Computed values

trigonal RaCa₂As₂ (112̄0) surface (P3̄m1), 12.2 Å slab / vdW-DF-cx / IP: 3.7 eV
Zn2WO4 (C2/c), (001) surface, 6.5 Å film / SOGGA (remark: doubtful: the cells may differ in a second way, such as a distortion that only some of them made, so their differences needn't come from the stated change) / IP: 5.1 eV
orthorhombic Cu₂O₃ (110) surface (Fdd2), 11.2 Å slab / r2SCAN+rVV10 / IP: 7.3 eV
rhombohedral GaAl₄P₂As₃ (112̄0) surface (R3m), 7.9 Å slab / DFT (PBEsol) / IP: 5.4 eV
orthorhombic LaTaN₂O (010) surface (Pbcm), 8.4 Å slab / vdW-DF / IP: 5.0 eV
Cs2WO2F4 (C2/m), (010) surface, 6.1 Å film / DFT (PBEsol) / IP: 5.4 eV
orthorhombic MgCdSSe (100) surface (Pmn2₁), 10.4 Å slab / DFT (PBEsol) / IP: 6.1 eV
monoclinic YFeF₆ (C2/m), two-dimensional crystal, 1-layer / DFT-LDA / IP: 8.5 eV
BiSb3SeTe5 (Cm), sheet, 2 layers / r2SCAN+D4 (remark: doubtful) / IP: 4.8 eV
CsAsH (C2/m), (010) surface, 5.6 Å film / HSE06 hybrid DFT / IP: 2.0 eV
NaN3 (R-3m), (10-10) surface, 7.4 Å film / r2SCAN meta-GGA / IP: 4.0 eV
rhombohedral Ga₂SeS (R3m), two-dimensional crystal, 1-layer / rev-vdW-DF2 (remark: doubtful) / IP: 6.1 eV
monoclinic Ba₂Bi₂O₂Te₃ (010) surface (C2/m), 4.3 Å slab / DFT-LDA / IP: 4.9 eV
monoclinic La₂YCu₃O₆ (110) surface (C2/m), 7.2 Å slab / r2SCAN meta-GGA / IP: 4.1 eV
rhombohedral LaHCl₂ (R3m), two-dimensional crystal, 3 layers thick / HISS+SOC (remark: doubtful) / IP: 8.9 eV
tetragonal RaAgPoF (100) surface (P4/nmm), 9.4 Å slab / HSE06 hybrid DFT / IP: 3.9 eV
HgP2 (Pna21), (100) surface, 9.8 Å film / DFT-LDA / IP: 4.7 eV
La3CuO6 (P2/m), (110) surface, 6.3 Å film / HSE06 hybrid DFT / IP: 6.1 eV
tetragonal CaSiN₂ (110) surface (I4̄2d), 5.5 Å slab / HSEsol / IP: 4.9 eV
hexagonal LaYO₃ (101̄1) surface (P6/mmm), 8.1 Å slab / DFT (PBEsol) / IP: 4.0 eV
cubic ThNiPb (110) surface (F4̄3m), 13.9 Å slab / DFT-LDA / IP: 3.7 eV
monoclinic MgCdSeTe (010) surface (Cc), 13.2 Å slab / DFT (PBEsol) / IP: 5.8 eV
orthorhombic LaInOSe₂ (110) surface (Aem2), 5.3 Å slab / r2SCAN meta-GGA / IP: 5.6 eV
rhombohedral In₂Ga₃AsSb₄ (112̄0) surface (R3m), 8.8 Å slab / r2SCAN+D3(BJ) / IP: 4.9 eV